Calculated properties

## Ca$_{2}$NiIr$_{3}$Si$_{4}$ (calcium nickel iridium silicide) (space group P$\bar{4}$m2, no. 115)
r2SCAN results
real part of the relative permittivity at 633 nm: -11
dielectric loss factor ε″ at 633 nm wavelength: 13

## Ni7Ge4 (space group P-6m2)
r2SCAN results
real part of the relative permittivity at 633 nm: -2.3
dielectric loss factor ε″ at 633 nm wavelength: 12

## Mg-In compound MgIn$_{5}$ (space group C2/m, no. 12)
r2SCAN results
real part of the relative permittivity at 633 nm: -42
dielectric loss factor ε″ at 633 nm wavelength: 15

## Li-Sr-Ag compound LiSr$_{4}$Ag$_{3}$ (space group Pmm2, no. 25)
r2SCAN results
real part of the relative permittivity at 633 nm: -9.2
dielectric loss factor ε″ at 633 nm wavelength: 6.2

## Mg-In-Ga compound MgInGa (space group P$\bar{6}$2m, no. 189)
r2SCAN results
real part of the relative permittivity at 633 nm: -37
dielectric loss factor ε″ at 633 nm wavelength: 34

## La6Pt13In4 (space group Im-3m)
r2SCAN results
real part of the relative permittivity at 633 nm: -1.2
dielectric loss factor ε″ at 633 nm wavelength: 19

## SrCuAgAs$_{2}$ (strontium copper silver arsenide) (space group P4/nmm, no. 129)
r2SCAN results
real part of the relative permittivity at 633 nm: 7.1
dielectric loss factor ε″ at 633 nm wavelength: 2.9

## Ca2Au8Sn (space group C2/m)
r2SCAN results
real part of the relative permittivity at 633 nm: -14
dielectric loss factor ε″ at 633 nm wavelength: 16